We ran HSE06+D3(BJ) on ScInS3 in Cmc21 and found that its volume is 22.3 A^3/atom.